First-principles data

## near-interface O vacancy in a-SiO2/β-Ga2O3(-201), 2.9 Å into the β-Ga2O3 from interface 1, total charge 0, reaction: the O vacancy + H2 → 2 H on its cations
RPBE + transition-state theory with a kT/h prefactor results
remark: one path at one site in one model; not checked against measurements
lg(k_f/s⁻¹), ZPE-corrected, at 125 °C: 7.6
lg(k_f/s⁻¹), ZPE-corrected, at 400 °C: 10.0
common logarithm of the zero-point-corrected back-reaction rate in s⁻¹ at 125 °C: 0.2
common logarithm of the zero-point-corrected back-reaction rate in s⁻¹ at 400 °C: 5.6

## a Ga dangling bond (backed by two Sb and one O) near the interface of Al2O3 on Ga-terminated GaSb(001), 0.2 Å into the GaSb from interface 1, the upper cation-terminated (001) face of GaSb against Al2O3, total charge 0, reaction: Ga• + H2O → Ga-OH + H
r2SCAN + transition-state theory with a kT/h prefactor results
remark: one path at one site in one model; more than one step, with one saddle converged; the released atom ends up bonded, not free; the reactants have a lower arrangement; not checked against measurements
lg(k_f/s⁻¹), ZPE-corrected, at 125 °C: 9.7
lg(k_f/s⁻¹), ZPE-corrected, at 400 °C: 11.3

## near-interfacial Si DB (back bonds to 2 O and 1 Si) in the SiO2/Si0.75Ge0.25(110) structure with Si0.75Ge0.25 constrained in-plane to the Si lattice, 1.4 Å into the amorphous SiO2 from interface 1, total charge 0, reaction: Si-Cl + H2O → Si-OH + HCl
RPBE + transition-state theory with a kT/h prefactor results
remark: one path at one site in one model; a higher saddle may be missing; not checked against measurements
lg(k_f/s⁻¹), ZPE-corrected, at 125 °C: 2.2
lg(k_f/s⁻¹), ZPE-corrected, at 400 °C: 6.8
common logarithm of the zero-point-corrected back-reaction rate in s⁻¹ at 125 °C: -0.2
common logarithm of the zero-point-corrected back-reaction rate in s⁻¹ at 400 °C: 5.4

## normal Hf–O bond near the HfO2/Si interface on the (001) face, 1.7 Å into the amorphous HfO2 from interface 1, the upper (001) face of Si against HfO2, total charge 0, reaction: among the atoms of Hf-O + HF, a step that breaks Si-O, O-Hf, O-H and Hf-F and forms Si-F, O-H and O-Hf
RPBE + transition-state theory with a kT/h prefactor results
remark: one path at one site in one model; a more direct path may be much lower; an end point may not be fully relaxed; not checked against measurements
lg(k_f/s⁻¹), ZPE-corrected, at 125 °C: -15.3
lg(k_f/s⁻¹), ZPE-corrected, at 400 °C: -3.6
common logarithm of the zero-point-corrected back-reaction rate in s⁻¹ at 125 °C: 2.6
common logarithm of the zero-point-corrected back-reaction rate in s⁻¹ at 400 °C: 7.1

## interfacial Ge dangling bond (Si₂Ge back-bonds) at SiO2 on unstrained Si0.5Ge0.5(001), 0.5 Å into the Si0.5Ge0.5 from interface 2, total charge 0, reaction: Ge-H + H′2 → Ge-H′ + HH′
HSE06 + transition-state theory with a kT/h prefactor results
remark: one path at one site in one model; this method missed its lab check
lg(k_f/s⁻¹), ZPE-corrected, at 125 °C: -14.7
lg(k_f/s⁻¹), ZPE-corrected, at 400 °C: -3.2
common logarithm of the zero-point-corrected back-reaction rate in s⁻¹ at 125 °C: -14.7
common logarithm of the zero-point-corrected back-reaction rate in s⁻¹ at 400 °C: -3.2

## ordinary Si-N bond near the interface of Si4O5N2 with Si(001), 0.9 Å into the Si from interface 1, total charge 0, reaction: Si-N + H2 → Si-H + H-N
r2SCAN+rVV10 + transition-state theory with a kT/h prefactor results
remark: one path at one site in one model; not checked against measurements
lg(k_f/s⁻¹), ZPE-corrected, at 125 °C: -4.4
lg(k_f/s⁻¹), ZPE-corrected, at 400 °C: 2.9
common logarithm of the zero-point-corrected back-reaction rate in s⁻¹ at 125 °C: -12.9
common logarithm of the zero-point-corrected back-reaction rate in s⁻¹ at 400 °C: -2.1